{"compound": "InSb2O4Br", "space_group": "#123", "system": "v_In (q = 0) defect, simulation box of 32 atoms", "method": "DFT-r2SCAN", "average outward displacement of the defect's nearest neighbors [Å]": 0.146, "maximum host-atom displacement Δr_max [Å]": 0.146}